First-principles data

Calculations on the (Al_Ga + N_i) complex in gallium nitride (GaN) (charge 0, spin 1/2, about C1 symmetry, nucleus: Ga with 4 N at 1.86 to 1.93 Å, 1.86 Å from the atom with the most spin) with DFT-HSE06 yield a ⁶⁹Ga quadrupole coupling constant of 12.8 MHz, an EFG asymmetry (V_xx − V_yy)/V_zz of 0.59, a ∫(ρ↑ − ρ↓) dV over the atom's Voronoi cell of -0.001 electrons, a PAW-sphere s spin population of the atom of -0.004 electrons, a PAW-sphere p spin population of the atom of -0.009 electrons and an integrated d spin density inside the atomic PAW sphere of 0.008 electrons.
With r2SCAN on HSE06 geometries, we obtain for the (Si_Ga + F_i) complex in monoclinic IGZO (InGaZnO4) (P2/m, no. 10) (Ga and Zn ordered in rows, charge +1, spin 1/2, about C1 symmetry, nucleus: Ga with 4 O at 1.82 to 1.86 Å, 1.82 Å from the atom with the most spin) (remark: a lower, rearranged state exists) a ⁶⁹Ga quadrupole coupling constant of -16.2 MHz and a ∫(ρ↑ − ρ↓) dV over the atom's Voronoi cell of -0.008 electrons.
With PBEsol on HSE06 geometries, we obtain for a vacancy of Ga in β-Ga2O3 (C2/m) (charge +1, spin 1, on the Ga site with 4 O at a mean 1.84 Å, about C1 symmetry, nucleus: Ga with 5 O at 1.88 to 2.05 Å, part of the defect, 3.5 Å from the atom with the most spin) (remark: a lower, rearranged state exists; the state is in doubt) a ⁶⁹Ga quadrupole coupling constant of -25.0 MHz and a ∫(ρ↑ − ρ↓) dV over the atom's Voronoi cell of -0.002 electrons.